Relaxed structures from a DFT study of one impact of a neutral 75 eV Ar atom on fluorinated monoclinic HfO2(-111), with 18.3 F per nm²; incident along the normal, aimed at a point 0.1 Å from the middle of the widest gap between the top atoms, on a line that passes 1.73 Å from F 1.0 Å above the top and 1.85 Å from F 0.3 Å above the top

They can include metastable forms, forms that only their symmetry keeps from distorting, and reference structures, such as a clean host or a free molecule. Many lattices were held, and may come from another functional. Learned potentials proposed many of the starting structures, and made any amorphous part.

A slab after an impact (47 F, 36 Hf and 48 O atoms, net moment 1 μB), relaxed in r2SCAN with the first 45 atoms held:
131
Lattice="11.8704 0 0 -4.9449 11.0328 0 0 0 24.8" pbc="T T F"
F 9.338 1.95 2.002
F 3.736 5.632 2
F -1.868 9.308 2
F 6.496 1.331 2.55
F 0.893 5.012 2.549
F 7.156 8.689 2.55
F 2.478 2.905 2.79
F 8.741 6.584 2.793
F 3.136 10.257 2.793
F -0.059 2.375 2.91
F 6.208 6.051 2.912
F 0.603 9.726 2.913
F 7.902 3.656 3.112
F 2.297 7.333 3.113
F -3.308 11.009 3.113
F 10.588 0.273 3.436
F 4.982 3.952 3.436
F -0.624 7.63 3.437
O 4.238 0.622 3.831
Hf 9.644 2.478 3.787
O -1.368 4.301 3.831
Hf 4.039 6.155 3.787
O 4.898 7.978 3.832
Hf -1.566 9.832 3.787
Hf 6.326 0.195 4.047
Hf 0.721 3.875 4.045
Hf 6.986 7.552 4.046
Hf 3.796 2.488 4.232
Hf -1.809 6.166 4.234
Hf 4.457 9.844 4.234
F 8.348 0.873 4.5
F 2.743 4.551 4.499
F -2.862 8.229 4.502
Hf 0.484 0.349 4.714
Hf 6.749 4.027 4.713
Hf 1.144 7.705 4.713
F 1.806 2.053 4.871
O 5.873 2.157 4.941
F 8.072 5.729 4.874
O 0.267 5.835 4.941
F 2.467 9.407 4.875
O 6.533 9.512 4.942
O -0.677 2.062 5.205
O 5.588 5.74 5.205
O -0.017 9.419 5.206
O 8.524 3.263 5.474
O 2.889 6.916 5.461
O -2.695 10.593 5.471
O 4.464 10.243 6.143
O 3.781 2.871 6.193
O -1.798 6.559 6.191
O 7.222 7.446 6.44
O 6.6 0.209 6.479
O 0.977 3.851 6.557
O 0.215 0.297 6.765
O 6.493 3.932 6.803
O 0.866 7.618 6.84
Hf 6.167 9.275 7.035
Hf 5.47 1.975 7.073
Hf -0.118 5.68 7.164
O 4.212 0.419 7.279
Hf -0.304 2.252 7.338
Hf 5.959 5.959 7.311
O 4.867 7.755 7.301
Hf 0.39 9.679 7.402
O 9.587 1.701 7.472
Hf 8.536 3.526 7.519
O -1.362 4.07 7.468
O 3.982 5.338 7.484
Hf 2.922 7.149 7.546
Hf -2.705 10.824 7.461
Hf 8.369 0.085 7.648
Hf -2.88 7.488 7.729
O -1.517 9.072 7.698
Hf 2.726 3.79 7.767
O -3.914 9.264 7.947
O 2.458 9.206 8.023
O 1.739 1.807 8.137
O 8.028 5.52 8.11
O 7.22 1.928 8.324
O 1.631 5.61 8.388
O 5.213 10.322 8.518
O 4.583 2.964 8.67
O -1.199 6.544 8.692
O 5.856 6.142 9.363
O -0.447 1.932 9.525
O 0.568 10.159 9.467
O 3.3 7.373 9.643
F 3.371 0.717 9.727
O 8.903 3.378 9.695
O -3.283 7.504 9.825
O 3.159 11.018 9.762
O 2.44 3.616 9.861
F 0.693 7.65 9.868
O -4.168 10.819 10.071
F 0.079 4.563 10.215
Hf 7.585 5.78 10.247
F 6.248 8.797 10.227
Hf 2.292 9.121 10.188
Hf 1.542 1.64 10.313
Hf 7.746 1.856 10.323
F 6.548 3.694 10.446
Hf 5.645 10.917 10.354
Hf 4.403 3.529 10.561
Hf -1.324 7.223 10.609
Hf 1.922 5.778 10.709
F 5.771 1.554 11.018
Hf -1.352 3.296 11.009
F -2.25 5.318 10.989
O 3.949 5.357 10.996
O -1.567 9.177 11.038
Hf 5.1 7.182 11.187
F 4.181 9.314 11.232
O 9.503 1.463 11.255
Hf -0.497 10.813 11.282
F 2.179 7.582 11.746
F 2.287 0.281 11.837
F 3.467 2.286 11.764
F 0.403 2.391 11.82
F -0.001 6.403 11.829
Hf -3.687 9.263 11.753
F 1.394 10.038 11.81
F 6.432 5.555 11.933
F -2.726 7.361 12.19
F 6.474 10.511 12.192
F 1.806 4.709 12.275
F 6.724 8.016 12.398
F 9.972 3.589 12.796
F 4.431 7.098 12.96
F 4.574 0.136 13.136
F -3.218 9.556 13.536
